DFT results

Al<sub>2</sub>AsBi(110) slab (I-42d), 10.6-Å-thick slab by rev-vdW-DF2 (remark: doubtful: it includes the strain energy of another functional's geometry) → surface formation energy 0.67 J/m2